Calculated properties

* Ti₈CN₂ (space group C2/m): r²SCAN shear modulus 96 GPa, Young's modulus 241 GPa